1. ZnO:Ti with compensating cation vacancies, layered hexagonal with the layers fixed flat, cation-site fractions 2.08% Ti and 2.08% vacant, stress-free, one quasi-random Zn46TiO48 cell: DFT-LDA (remark: not checked against measurements) energy difference from the wurtzite phase, E − E_wurtzite 103.1 meV per formula unit
2. sphalerite-type Al0.67Sc0.33N with Si occupying 12.5% of the cation sublattice and compensating vacancies occupying 4.17% of it, stress-free, one quasi-random Al24Sc16Si6N48 cell: DFT-LDA (remark: not checked against measurements) energy difference from the wurtzite phase, E − E_wurtzite 101.4 meV per formula unit
3. lanthanum-doped zinc blende Ga0.75Sc0.25N, 8.33 at.% on the cation sublattice, stress-free, one quasi-random Ga32Sc12La4N48 cell: GGA-PBEsol (remark: not checked against measurements) energy difference from the wurtzite phase, E − E_wurtzite 56.2 meV per formula unit
4. B1-phase GaN with Mg occupying 25% and Hf occupying 25% of cation sites, stress-free, one quasi-random Ga24Mg12Hf12N48 cell: HSE06 on r2SCAN+rVV10 geometries (remark: the same calculation in r2SCAN+rVV10 missed its lab check) energy difference from the wurtzite phase, E − E_wurtzite 227.4 meV per formula unit
5. rock salt AlN with Mg on 25% of the cation sites and Ti on 25% of the cation sites, stress-free, one quasi-random Al24Mg12Ti12N48 cell: DFT-LDA (remark: the same calculation in r2SCAN+rVV10 missed its lab check) energy difference from the wurtzite phase, E − E_wurtzite -83.7 meV per formula unit
6. AlN in the NaCl (B1) structure containing 25% yttrium on the metal sites, stress-free, one quasi-random Al36Y12N48 cell: HSE06 on r2SCAN+rVV10 geometries (remark: the same calculation in r2SCAN+rVV10 missed its lab check) energy difference from the wurtzite phase, E − E_wurtzite 379.9 meV per formula unit
7. B1-phase AlN with Mg occupying 16.7% and Zr occupying 16.7% of cation sites, stress-free, one quasi-random Al32Mg8Zr8N48 cell: GGA-PBEsol (remark: the same calculation in r2SCAN+rVV10 missed its lab check) energy difference from the wurtzite phase, E − E_wurtzite 61.5 meV per formula unit
8. rock salt AlN with compensating vacancies on 2.08% of the cation sites and compensating vacancies on 2.08% of the N sites, stress-free, Al47N47 cell: GGA-PBEsol (remark: the same calculation in r2SCAN+rVV10 missed its lab check) energy difference from the wurtzite phase, E − E_wurtzite 156.7 meV per formula unit